Calculated properties

Compound & Symmetry & System & Method & Remark & Result \\
\hline
HfO2 & Pca21 & Mg on Hf's site next to Ta on Hf's site, charge -2, spin 1/2, about C1 symmetry, nucleus: Hf with 7 O at 2.05 to 2.25 Å, 3.56 Å from the atom with the most spin & PBEsol on HSE06 geometries & the electron may be partly the host's own & Voronoi atomic spin population ρ 0.005 electrons \\
zircon-type hafnium orthosilicate & - & La dopant on a Hf site, charge +1, spin 1, about C1 symmetry, nucleus: Hf with 8 O at 2.04 to 2.29 Å, 2.08 Å from the atom with the most spin, mean of 2 alike & PBEsol on HSE06 geometries & the defect's images may have set the spin's place & Voronoi atomic spin population ρ -0.008 electrons \\
zinc-blende GaAs & F-43m & O on As's site next to Sn on Ga's site, charge +1, spin 1/2, about C3v symmetry, nucleus: Ga with 4 As at 2.44 to 2.47 Å, 4.15 Å from the atom with the most spin, mean of 3 alike & DD-PBE0 on HSE06 geometries & this charge is never the stable one & Voronoi atomic spin population ρ 0.021 electrons \\
diamond-cubic germanium & - & Zn interstitial defect, at the measured lattice, charge +1, spin 1/2, about Td symmetry, nucleus: Ge with 4 Ge at 2.45 Å, 7.36 Å from the atom with the most spin, mean of 4 alike & DD-PBE0 on HSE06 geometries & probably depends on the cell's size & Voronoi atomic spin population ρ 0.001 electrons \\
4H-carborundum & - & As dopant on a Si site paired with a F dopant on a C site, 4H polytype, charge +1, spin 1/2, on the hexagonal site of Si and the quasi-cubic site of C, about C1 symmetry, nucleus: Si with 3 C at 1.86 to 1.88 Å, with the most spin & DD-PBE0 on HSE06 geometries & - & Voronoi atomic spin population ρ 0.414 electrons \\
c-elemental silicon & - & substitutional Se atom paired with an O interstitial defect, charge +1, spin 1/2, about Cs symmetry, nucleus: Se with 4 Si at 2.43 to 2.59 Å, part of the defect, 2.59 Å from the atom with the most spin & PBEsol on HSE06 geometries & probably depends on the cell's size & Voronoi atomic spin population ρ 0.036 electrons \\
zinc-blende SiGe & - & W interstitial defect, an ordered alloy, charge +1, spin 1/2, about C3v symmetry, nucleus: Ge with 4 Si at 2.40 to 2.52 Å and 1 W at 2.79 Å, 2.79 Å from the atom with the most spin, mean of 3 alike & DD-PBE0 on HSE06 geometries & sensitive to the k-mesh & Voronoi atomic spin population ρ 0.058 electrons \\
A-type lanthanum(III) oxide & - & N dopant on an O site paired with a Zr dopant on a La site, charge +1, spin 1/2, on the O site with 6 La at a mean 2.73 Å, about C1 symmetry, nucleus: La with 6 O at 2.36 to 2.81 Å and 1 N at 2.64 Å, 2.64 Å from the atom with the most spin & DD-PBE0 on HSE06 geometries & this charge is never the stable one & Voronoi atomic spin population ρ 0.039 electrons \\
β-trisilicon tetranitride & P6$_3$/m & C dopant on a Si site paired with a Hf dopant on a Si site, charge -1, spin 1/2, about Cs symmetry, nucleus: N with 1 C at 1.46 Å and 2 Si at 1.74 to 1.78 Å, 1.46 Å from the atom with the most spin, mean of 2 alike & r²SCAN on HSE06 geometries & - & Voronoi atomic spin population ρ 0.053 electrons \\
sinoite (disilicon dinitride oxide) & - & Sc dopant on a Si site, charge +1, spin 1, about C1 symmetry, nucleus: Si with 1 O at 1.61 Å and 3 N at 1.71 to 1.76 Å, 1.76 Å from the atom with the most spin & hybrid DFT (HSE06) & - & Voronoi atomic spin population ρ 0.000 electrons; net s-electron spin within the atom's projector augmented-wave sphere -0.003 electrons; site-projected net spin of p character (PAW sphere) -0.008 electrons; N$_d$↑ − N$_d$↓ in the atom's PAW sphere 0.004 electrons \\